Calculated properties

Crystal & Space group & System & Theory & Average volume per atom [Å³ per atom] \\
\hline
BiHgSr & #156 & treated as non-magnetic & r2SCAN & 32.9 \\
ZnSbBr4 & P-42c & - & r2SCAN+rVV10 & 31.2 \\
ordered YHg$_{0.5}$Zn$_{1.5}$ & #191 & - & r2SCAN+rVV10 & 20.6 \\
Ga$_4$Mo$_3$O$_{16}$Zn$_4$ & #186 & - & r2SCAN & 10.7 \\